Pt6AuZn5 (space group Immm) was studied in r²SCAN, where its unscreened free-electron (Drude) plasma energy equals 6.32 eV, its lowest of the three principal unscreened plasma energies equals 5.63 eV, its −ε′/ε″ (633 nm) equals 0.27, its solar absorptance α<sub>s</sub> (opaque) equals 35 %, its luminous transmittance of a 10 nm thick film equals 27 % and its bandwidth of hyperbolic dispersion equals 0.00 eV.